Simulation summary

tetragonal Al$_{2}$Cu (No. 140), isolated 0.8 nm thick (100) slab, 8 atomic layers, Al termination on both faces, as-cut d$_{12}$ = 1.09 Å to the subsurface Al layer, ordered Cl overlayer on the top face, coverage 3.5 atoms nm⁻², T = 300 K, I ∥ [001], atomic-sphere projection | r²SCAN | proportion of the total ballistic conductance G$_{bal}$ in the chlorine adlayer: 2.0 % | proportion of the total ballistic conductance G$_{bal}$ in atomic plane 1 from the top (a plane of aluminum): 9.5 % | proportion of the total ballistic conductance G$_{bal}$ in atomic plane 2 from the top (a plane of aluminum): 9.2 % | proportion of the total ballistic conductance G$_{bal}$ in atomic plane 3 from the top (a plane of copper): 23.7 % | proportion of the total ballistic conductance G$_{bal}$ in atomic plane 4 from the top (a plane of aluminum): 8.3 % | proportion of the total ballistic conductance G$_{bal}$ in atomic plane 5 from the top (a plane of aluminum): 7.7 %